Simulation summary

r2SCAN+rVV10 gives C10H6Cl6N2Zn (P-4b2) an electrons per atom (filled shells, Zn 3d) of 10, a band centre from the valence band top (filled shells, Zn 3d) of -4.51 eV, an electrons per atom (filled shells, C 2p) of 2.7, a band centre from the valence band top (filled shells, C 2p) of -5.03 eV, an electrons per atom (filled shells, N 2p) of 3.5 and a band centre from the valence band top (filled shells, N 2p) of -4.17 eV.